First-principles data

According to transition-state theory on ωB97M-V//r2SCAN+rVV10, the reaction WF6 → WF5* + F* on amorphous Al2O3 with 7.2 OH per nm² (1.11 nm² cell, gas at 10 Pa) (remark: r2SCAN+rVV10 missed its lab check on sticking probabilities; a higher saddle may lie on the way; includes a surface proton's move; one patch of a glass that a learned potential made; other bonds change too; the product can fall back, so it assumes a further step that takes 1 s; the saddle may be that of another motion; the slab has a lower form) has a log10 of the site-normalised net rate (s⁻¹) at 150 °C, parallel reactions not considered of -2.4, a log10 of the site-normalised net rate (s⁻¹) at 250 °C, parallel reactions not considered of -1.7, a log10 of the site-normalised net rate (s⁻¹) at 350 °C, parallel reactions not considered of -1.3 and a log10 of the site-normalised net rate (s⁻¹) at 450 °C, parallel reactions not considered of -2.2.
At the transition-state theory on rev-vdW-DF2//r2SCAN+rVV10 level, the reaction O-H* + Ru(EtCp)2 → O-Ru(EtCp)* + EtCpH (Ru(EtCp)2 = bis(ethylcyclopentadienyl)ruthenium) at a full inhibitor layer of methanesulfonic acid (bound by MeSO3H + OH* → CH3SO3* + H2O; 0.7 per nm²) on methylated amorphous SiO<sub>2</sub> with 2.8 × 10¹⁴ Si-CH<sub>3</sub>/cm² and 1.4 × 10¹⁴ OH/cm² (SiOCH model) (1.45 nm² cell, gas at 10 Pa) (remark: not checked against measurements; one patch of a glass that a learned potential made; the slab may have a lower form; with estimated vibrations) shows a log10 of the site-normalised net rate (s⁻¹) at 150 °C, parallel reactions not considered of -23.6, a log10 of the site-normalised net rate (s⁻¹) at 250 °C, parallel reactions not considered of -18.5 and a log10 of the site-normalised net rate (s⁻¹) at 350 °C, parallel reactions not considered of -15.4.
According to transition-state theory on ωB97M-V//r2SCAN+rVV10, the reaction C2H3O2* + H2 → AcOH + H* at a full inhibitor layer of acetic acid (bound by AcOH + OH* → C2H3O2* + H2O; 4.5 per nm²) on hydroxylated m-ZrO<sub>2</sub>(-111), bridging OH coverage 4.5 nm⁻² (1.33 nm² cell, gas at 10 Pa) (remark: r2SCAN+rVV10 missed its lab check on layers' densities and losses; an unconfirmed saddle; the loss may only thin the layer; with estimated vibrations) has a log10 of the site-normalised net rate (s⁻¹) at 150 °C, parallel reactions not considered of -20.8, a log10 of the site-normalised net rate (s⁻¹) at 250 °C, parallel reactions not considered of -15.4, a log10 of the site-normalised net rate (s⁻¹) at 350 °C, parallel reactions not considered of -11.7 and a log10 of the site-normalised net rate (s⁻¹) at 450 °C, parallel reactions not considered of -9.0.
At the transition-state theory on r2SCAN+rVV10 level, the reaction Mo(C6H6)2 → Mo(C6H6)* + C6H6* at a full inhibitor layer of acetylacetone (enol) (bound by Hacac → C5H7O2* + ½ H2; 2.7 per nm²) on bare W(110) (1.48 nm² cell, gas at 10 Pa) (remark: not checked against measurements; a structure isn't fully relaxed; from a constrained structure, not a true saddle; the final products' energy is unknown; the inhibitors move aside, over an unknown barrier; with estimated vibrations) shows a log10 of the site-normalised net rate (s⁻¹) at 150 °C, parallel reactions not considered of -63.0, a log10 of the site-normalised net rate (s⁻¹) at 250 °C, parallel reactions not considered of -51.2 and a log10 of the site-normalised net rate (s⁻¹) at 350 °C, parallel reactions not considered of -43.2.
According to transition-state theory on ωB97M-V//r2SCAN+rVV10, the reaction aniline → NHPh* + H* (by N-H scission, opening one of the surface's Si-Si bonds) on 2×1-reconstructed Si(100) with both atoms of each dimer terminated by one H apiece (1.18 nm² cell, gas at 10 Pa) (remark: r2SCAN+rVV10 missed its lab check on sticking probabilities; the product can fall back, so it assumes a further step that takes 1 s; the saddle covers only part of the step) has a log10 of the site-normalised net rate (s⁻¹) at 150 °C, parallel reactions not considered of -8.8, a log10 of the site-normalised net rate (s⁻¹) at 250 °C, parallel reactions not considered of -7.3, a log10 of the site-normalised net rate (s⁻¹) at 350 °C, parallel reactions not considered of -7.0 and a log10 of the site-normalised net rate (s⁻¹) at 450 °C, parallel reactions not considered of -7.7.
According to transition-state theory on ωB97M-V//r2SCAN+rVV10, the reaction HfCl4 → HfCl3* + Cl* on HfO<sub>2</sub> (amorphous, bare surface) (1.19 nm² cell, gas at 10 Pa) (remark: r2SCAN+rVV10 missed its lab check on sticking probabilities; an unconfirmed saddle; one patch of a glass that a learned potential made; other bonds change too; the adsorbed molecule has a nearly broken bond; the product can fall back, so it assumes a further step that takes 1 s; with estimated vibrations) has a log10 of the site-normalised net rate (s⁻¹) at 150 °C, parallel reactions not considered of 2.4, a log10 of the site-normalised net rate (s⁻¹) at 250 °C, parallel reactions not considered of 2.0, a log10 of the site-normalised net rate (s⁻¹) at 350 °C, parallel reactions not considered of 1.7 and a log10 of the site-normalised net rate (s⁻¹) at 450 °C, parallel reactions not considered of 1.5.
At the transition-state theory on rev-vdW-DF2//r2SCAN+rVV10 level, the reaction Hf(NO3)4 → HfN4O12* (with its ring open) at a full inhibitor layer of aniline (bound by aniline → C6H6N* + ½ H2; 5.4 per nm²) on clean Cu(111) surface (1.48 nm² cell, gas at 10 Pa) (remark: not checked against measurements; a surface atom is drawn up, over an unknown barrier; an unconfirmed saddle; its electronic state is in doubt; the product can fall back, so it assumes a further step that takes 1 s; with estimated vibrations) shows a log10 of the site-normalised net rate (s⁻¹) at 150 °C, parallel reactions not considered of -15.5, a log10 of the site-normalised net rate (s⁻¹) at 250 °C, parallel reactions not considered of -15.2 and a log10 of the site-normalised net rate (s⁻¹) at 350 °C, parallel reactions not considered of -15.0.
According to transition-state theory on r2SCAN+rVV10, the reaction HfCp(NMe2)3 → C11H22HfN3* + H* (by C-H scission; HfCp(NMe2)3 = (cyclopentadienyl)tris(dimethylamido)hafnium) at a full inhibitor layer of 2,2,6,6-tetramethyl-3,5-heptanedione (enol) (bound by Hthd → C11H19O2* + ½ H2; 1.9 per nm²), less one molecule per cell, on clean Ru(0001) surface (1.57 nm² cell, gas at 10 Pa) (remark: not checked against measurements; assumes that the H is carried off; the inhibitors move aside, over an unknown barrier; with estimated vibrations) has a log10 of the site-normalised net rate (s⁻¹) at 150 °C, parallel reactions not considered of 3.6, a log10 of the site-normalised net rate (s⁻¹) at 250 °C, parallel reactions not considered of 4.1 and a log10 of the site-normalised net rate (s⁻¹) at 350 °C, parallel reactions not considered of 4.0.
According to transition-state theory on rev-vdW-DF2//r2SCAN+rVV10, the reaction [C4H8O]* + Mo(CO)6 → [C4H8O]Mo(CO)5* + CO at a full inhibitor layer of butanal (bound by butanal → C4H8O*; 0.9 per nm²) on a-Si<sub>3</sub>N<sub>4</sub> with 4.3 NH<sub>2</sub>/nm² and 4.3 NH/nm² (1.16 nm² cell, gas at 10 Pa) (remark: not checked against measurements; a higher saddle may lie on the way; from a constrained structure, not a true saddle; its edge-sharing tetrahedra may be unusually reactive; one patch of a glass that a learned potential made; the separated products may be too high; the slab has a lower form; with estimated vibrations) has a log10 of the site-normalised net rate (s⁻¹) at 150 °C, parallel reactions not considered of -24.7, a log10 of the site-normalised net rate (s⁻¹) at 250 °C, parallel reactions not considered of -20.0 and a log10 of the site-normalised net rate (s⁻¹) at 350 °C, parallel reactions not considered of -16.8.
According to transition-state theory on optB88-vdW//r2SCAN+rVV10, the reaction TaCl5 → TaCl4* + Cl* at a full inhibitor layer of butanethiol (bound by BuSH → C4H9S* + ½ H2; 5.9 per nm²) on clean Mo(110) surface (1.54 nm² cell, gas at 10 Pa) (remark: not checked against measurements; from a constrained structure, not a true saddle; its electronic state is in doubt; the final products' energy is unknown; the inhibitors move aside, over an unknown barrier; the top may be a constrained point on the way into the layer; with estimated vibrations) has a log10 of the site-normalised net rate (s⁻¹) at 250 °C, parallel reactions not considered of -26.5, a log10 of the site-normalised net rate (s⁻¹) at 400 °C, parallel reactions not considered of -20.8 and a log10 of the site-normalised net rate (s⁻¹) at 550 °C, parallel reactions not considered of -17.1.
At the transition-state theory on HSE06-D3(BJ)//r2SCAN+rVV10 level, the reaction [C4H12NSi]* + Ru(tmm)(CO)3 → [C4H12NSi]Ru(tmm)(CO)2* + CO (Ru(tmm)(CO)3 = tricarbonyl(trimethylenemethane)ruthenium) at a full inhibitor layer of bis(dimethylamino)dimethylsilane (bound by SiMe2(NMe2)2 + H* → SiC4H12N* + C2H7N; 3.1 per nm²) on amorphous Ta<sub>2</sub>O<sub>5</sub> film surface with an areal OH density of 4.7/nm² (1.27 nm² cell, gas at 10 Pa) (remark: not checked against measurements; an unconfirmed saddle; one patch of a glass that a learned potential made; the slab has a lower form; with estimated vibrations) shows a log10 of the site-normalised net rate (s⁻¹) at 150 °C, parallel reactions not considered of -18.6, a log10 of the site-normalised net rate (s⁻¹) at 250 °C, parallel reactions not considered of -15.2 and a log10 of the site-normalised net rate (s⁻¹) at 350 °C, parallel reactions not considered of -12.9.
At the transition-state theory on rev-vdW-DF2//r2SCAN+rVV10 level, the reaction [C5H7O2]* + HfCl4 → Cl* + [C5H7O2]HfCl3* at a full inhibitor layer of acetylacetone (enol) (bound by Hacac + OH* → C5H7O2* + H2O; 2.0 per nm²) on amorphous TiO<sub>2</sub> film surface with an areal OH density of 4.1/nm² (1.46 nm² cell, gas at 10 Pa) (remark: not checked against measurements; a higher saddle may lie on the way; one patch of a glass that a learned potential made; the product can fall back, so it assumes a further step that takes 1 s; with estimated vibrations) shows a log10 of the site-normalised net rate (s⁻¹) at 150 °C, parallel reactions not considered of -9.6, a log10 of the site-normalised net rate (s⁻¹) at 250 °C, parallel reactions not considered of -7.8 and a log10 of the site-normalised net rate (s⁻¹) at 350 °C, parallel reactions not considered of -8.1.
At the transition-state theory on HSE06-D3(BJ)//r2SCAN+rVV10 level, the reaction HfCp2Cl2 → Hf(C5H5)2Cl* + Cl* (HfCp2Cl2 = dichlorobis(cyclopentadienyl)hafnium) on amorphous MoO<sub>3</sub> with 4.1 OH/nm² (model of the native oxide on Mo) (1.46 nm² cell, gas at 10 Pa) (remark: r2SCAN+rVV10 missed its lab check on sticking probabilities; a higher saddle may lie on the way; no saddle was found; one patch of a glass that a learned potential made; the product can fall back, so it assumes a further step that takes 1 s; with estimated vibrations) shows a log10 of the site-normalised net rate (s⁻¹) at 150 °C, parallel reactions not considered of 1.2, a log10 of the site-normalised net rate (s⁻¹) at 250 °C, parallel reactions not considered of -1.8, a log10 of the site-normalised net rate (s⁻¹) at 350 °C, parallel reactions not considered of -3.8 and a log10 of the site-normalised net rate (s⁻¹) at 450 °C, parallel reactions not considered of -5.3.
According to transition-state theory on optB88-vdW//r2SCAN+rVV10, the reaction MoCl5 → MoCl4* + Cl* at a full inhibitor layer of aniline (bound by aniline → C6H6N* + H*; 4.5 per nm²), less one molecule per cell, on pristine C54-TiSi<sub>2</sub>(001) (1.57 nm² cell, gas at 10 Pa) (remark: not checked against measurements; from a constrained structure, not a true saddle; its electronic state is in doubt; the inhibitors move aside, over an unknown barrier; the product can fall back, so it assumes a further step that takes 1 s; the slab has a lower form; with estimated vibrations) has a log10 of the site-normalised net rate (s⁻¹) at 250 °C, parallel reactions not considered of 2.0, a log10 of the site-normalised net rate (s⁻¹) at 400 °C, parallel reactions not considered of 1.9 and a log10 of the site-normalised net rate (s⁻¹) at 550 °C, parallel reactions not considered of -0.2.
According to transition-state theory on rev-vdW-DF2//r2SCAN+rVV10, the reaction Si(nPr)(OMe)3 → C6H15O3Si* + H* (by C-H scission, with the H going to the surface's N; Si(nPr)(OMe)3 = trimethoxy(propyl)silane) on clean TiN (100) facet (1.16 nm² cell, gas at 10 Pa) (remark: this method missed its lab check on sticking probabilities; crowded by its periodic images; the product can fall back, so it assumes a further step that takes 1 s; with estimated vibrations) has a log10 of the site-normalised net rate (s⁻¹) at 150 °C, parallel reactions not considered of -13.1, a log10 of the site-normalised net rate (s⁻¹) at 250 °C, parallel reactions not considered of -10.9, a log10 of the site-normalised net rate (s⁻¹) at 350 °C, parallel reactions not considered of -11.7 and a log10 of the site-normalised net rate (s⁻¹) at 450 °C, parallel reactions not considered of -12.3.